Within HSE06 hybrid DFT, tetragonal ZnAs2 in P43212, no. 96 is found to have a computed largest eigenvalue gap in the neighborhood of the Fermi level of 1.758 eV and a computed energy of the lowest unoccupied state relative to the highest occupied state of 1.758 eV. In experiments on ZnAs2 (P21/c), the band gap is 0.92 eV.
cubic V4MgS8 in F-43m, no. 216 was studied in CAM-B3LYP, where its computed largest eigenvalue gap in the neighborhood of the Fermi level equals 4.134 eV, its computed energy of the lowest unoccupied state relative to the highest occupied state equals 4.134 eV and its maximum local spin moment equals 1.601 Bohr magnetons.
trigonal Mo3YLiO8 in P3m1, no. 156 was studied in r2SCAN meta-GGA, where its computed largest eigenvalue gap in the neighborhood of the Fermi level equals 1.540 eV and its computed energy of the lowest unoccupied state relative to the highest occupied state equals 1.540 eV.
La substituting for Lu (7-fold site) in Lu3TaO7 in C2221 (1 in 12) was studied in r2SCAN meta-GGA, where its computed largest eigenvalue gap in the neighborhood of the Fermi level equals 3.742 eV and its computed energy of the lowest unoccupied state relative to the highest occupied state equals 3.742 eV.
Within GGA-PBEsol, SrYBS4 in P21/m is found to have a computed largest eigenvalue gap in the neighborhood of the Fermi level of 1.538 eV and a computed energy of the lowest unoccupied state relative to the highest occupied state of 1.538 eV.
The neutral hydrogen vacancy (V_H) (site 2 of 2) in triclinic K3H2GeNO3 in P-1, no. 2 (40-site supercell) was studied in evGW0@r²SCAN, where its computed largest eigenvalue gap in the neighborhood of the Fermi level equals 4.104 eV and its computed energy of the lowest unoccupied state relative to the highest occupied state equals 4.104 eV.
Within HSE06 hybrid DFT, the neutral sulfur vacancy (V_S) (site 7 of 7) in monoclinic Zn4Mg3S7 in Cm, no. 8 (42-site supercell) is found to have a computed largest eigenvalue gap in the neighborhood of the Fermi level of 2.822 eV and a computed energy of the lowest unoccupied state relative to the highest occupied state of 2.822 eV.
Within HISS, monoclinic Al2GaIn4As7 in Cm, no. 8 is found to have a computed largest eigenvalue gap in the neighborhood of the Fermi level of 1.467 eV and a computed energy of the lowest unoccupied state relative to the highest occupied state of 1.467 eV.